Simulation summary

Calculations on Ca on Y's site next to N on O's site in cubic Y2O3 (space group Ia-3) (charge +2, spin 1, on the Y site with 6 O at a mean 2.28 Å, about C1 symmetry, nucleus: Y with 5 O at 2.13 to 2.28 Å and 1 N at 2.67 Å, 2.67 Å from the atom with the most spin) with DD-PBE0 on HSE06 geometries (remark: the isotropic part lacks core polarization) yield an A$_{iso}$(⁸⁹Y) of -3.07 MHz and an anisotropic ⁸⁹Y hyperfine parameter b (A∥ = a + 2b) of -1.14 MHz. With PBEsol on HSE06 geometries, we obtain for a Ta atom occupying a Hf lattice site neighboring an Y atom occupying a Hf lattice site in ordered Hf$_{0.5}$Zr$_{0.5}$O$_{2}$ (space group Pc) (polar orthorhombic phase, Hf and Zr in alternate (001) planes, charge +1, spin 1/2, about C1 symmetry, nucleus: Y with 7 O at 2.15 to 2.42 Å, part of the defect, 4.64 Å from the atom with the most spin) (remark: a lower, rearranged state exists; the isotropic part lacks core polarization) an A$_{iso}$(⁸⁹Y) of -1.40 MHz and an anisotropic ⁸⁹Y hyperfine parameter b (A∥ = a + 2b) of -1.64 MHz. Calculations on a Ge atom occupying an Al lattice site neighboring an Y atom occupying an Al lattice site in α-aluminum oxide (charge 0, spin 1/2, about C3 symmetry, nucleus: Y with 6 O at 2.07 to 2.27 Å, part of the defect, 2.98 Å from the atom with the most spin) with PBEsol on HSE06 geometries (remark: this charge is never the stable one; the isotropic part lacks core polarization) yield an A$_{iso}$(⁸⁹Y) of 1.66 MHz and an anisotropic ⁸⁹Y hyperfine parameter b (A∥ = a + 2b) of -0.12 MHz. Calculations on an Y atom occupying an Al lattice site neighboring the N self-interstitial in aluminum nitride (charge +1, spin 1, about C1 symmetry, nucleus: Y with 6 N at 2.14 to 2.64 Å, part of the defect, 2.31 Å from the atom with the most spin) with PBEsol on HSE06 geometries (remark: the isotropic part lacks core polarization) yield an A$_{iso}$(⁸⁹Y) of 4.49 MHz and an anisotropic ⁸⁹Y hyperfine parameter b (A∥ = a + 2b) of -2.34 MHz. With HSE06 hybrid DFT, we obtain for a Si-on-Hf antisite defect neighboring an Y atom occupying a Hf lattice site in hafnon (hafnium silicate) (charge -2, spin 1/2, about C1 symmetry, nucleus: Y with 8 O at 2.18 to 2.39 Å, part of the defect, 3.2 Å from the atom with the most spin) (remark: the isotropic part lacks core polarization) an A$_{iso}$(⁸⁹Y) of -0.97 MHz and an anisotropic ⁸⁹Y hyperfine parameter b (A∥ = a + 2b) of -0.14 MHz.